Calculated properties

Q: What does DFT-LDA give for BaNiCu2 intermetallic (R-3m)?
A: The average DOS within approximately ±0.4 eV of the Fermi level is 0.619 states/eV per atom.

Q: What does PET-MAD-S 1.6 (machine-learned potential) give for vanadium at the tantalum position (next to 7 Mo and 7 Ta) in Ta3Mo2 intermetallic (R-3m) (1 out of 21)?
A: The energy of substitution is 0.10 eV.

Task: estimate the r2SCAN meta-GGA result for the (110) surface of MnCu3Al4 (P4/mmm) (10.3 Å film).
Answer: ⟨d_NN⟩ 2.544 Å, z_max − z_min of the slab's atomic positions 8.399 Å and smallest interatomic separation 2.489 Å

Q: What does r2SCAN+SOC give for Li10Ga2SeS7 (P-1) (middle pair)?
A: The calculated widest gap in the density of states around E_F is 3.234 eV and the calculated ε(lowest unoccupied) − ε(highest occupied) is 3.234 eV.

Task: estimate the r2SCAN meta-GGA result for Y3Au7Ga4 (P-1).
Answer: a-axis lattice constant 4.340 Å, b-axis lattice constant 8.379 Å and c 8.518 Å

Task: estimate the HISS result for the (001) surface of FeCoNi3 (Cmcm) (6.9 Å film) (remark: doubtful: it includes the strain energy of another functional's geometry).
Answer: E_surf 1.50 J/m2

Q: What does HSE06 hybrid DFT give for Mg2Cd2Hg4Te3Se5 (I4mm)?
A: The average DOS within approximately ±0.4 eV of the Fermi level is 0.312 states/eV per atom.

Task: estimate the DFT (PBEsol) result for the (010) surface of yttrium scandium zirconium nitride Y2ScZr3N6 (C2/m) (14.7 Å thick).
Answer: average DOS within approximately ±0.2 eV of the Fermi level 0.376 states/eV per atom

Q: What does MS-PBEl give for a neutral aluminum-on-platinum antisite defect in RhPtAl2 intermetallic (Cmmm) (32-atom supercell, elemental reference states) (remark: doubtful: it includes the strain energy of another functional's geometry)?
A: The E_form is 2.34 eV.

Q: What does r2SCAN meta-GGA give for Mg2ScSbO6 (R3)?
A: The a-axis lattice constant is 5.205 Å and the c is 14.03 Å.

Q: What does HSE06 hybrid DFT give for zirconium at the tantalum position (site 3 of 3) in tantalum tungsten oxide Ta3WO6 (R3) (1 out of 12) (remark: doubtful: the cells may differ in a second way, such as a distortion that only some of them made, so their differences needn't come from the stated change)?
A: The energy of substitution is -3.23 eV.

Task: estimate the MS1 result for Ge substituting for As (site 1 of 2) in Ba8AgAs5 (I-4) (10% Ge).
Answer: net μ_spin per cell 1 Bohr magnetons

Task: estimate the r2SCAN meta-GGA result for the (11-20) surface of indium gallium arsenide InGaAs2 (R-3m) (5.8 Å thick).
Answer: ⟨d_NN⟩ 2.615 Å, z_max − z_min of the slab's atomic positions 4.393 Å and smallest interatomic separation 2.552 Å

Q: What does DFT (PBEsol) give for a neutral nitrogen interstitial in pyrite-type palladium dinitride (Pa-3) (48-atom cell, Pd-rich growth conditions)?
A: The E_form is 3.96 eV.

Task: estimate the DFT-LDA result for Rh substituting for Si in Mg2SiO4 (Cmc21) (1 in 6).
Answer: net μ_spin per cell 0.999 Bohr magnetons and maximum local spin moment 0.515 Bohr magnetons

Q: What does r2SCAN meta-GGA give for tantalum at the tin position in Hf2SnGeO8 (Pm) (1 out of 4)?
A: The energy of substitution is -2.67 eV.

Task: estimate the PET-MAD-S 1.6 (machine-learned potential) result for the (311) surface of Po (Pm-3m) (5.0 Å film).
Answer: E_surf 0.35 J/m2

Q: What does r2SCAN meta-GGA give for a neutral nickel interstitial in CaNiCu4 intermetallic (P-6m2) (cell size N_atoms = 36)?
A: The average DOS within approximately ±0.4 eV of the Fermi level is 0.382 states/eV per atom.

Q: What does HSE06 hybrid DFT give for the (110) surface of Ti8Ta intermetallic (I4/mmm) (18.4 Å thick)?
A: The average DOS within approximately ±0.2 eV of the Fermi level is 1.279 states/eV per atom.

Task: estimate the DFT (PBEsol) result for the (010) surface of barium oxide BaO3 (Aea2) (3.6 Å thick).
Answer: electron affinity χ 1.61 eV

Task: estimate the r2SCAN+rVV10+SOC result for lead at the indium position in InSn3 intermetallic (I4/mmm) (1 out of 8) (remark: doubtful).
Answer: average DOS within approximately ±0.4 eV of the Fermi level 0.449 states/eV per atom

Task: estimate the GAM result for a neutral indium-on-yttrium antisite defect in Y3PdAuAgIn3 (P3) (27-atom supercell, elemental reference states) (remark: doubtful: it includes the strain energy of another functional's geometry).
Answer: E_form 1.12 eV

Q: What does DFT (PBEsol) give for the barium hafnium zirconium oxide Ba2Hf2ZrO8 (C2/m)?
A: The Debye temperature from elastic constants is 331.1 K and the highest Gamma-point phonon wavenumber of the calculated cell is 643.5 1/cm.

Task: estimate the optPBE-vdW result for the (100) surface of copper selenide Cu8Se (I4/mmm) (7.8 Å thick) (remark: doubtful).
Answer: average DOS within approximately ±0.2 eV of the Fermi level 0.309 states/eV per atom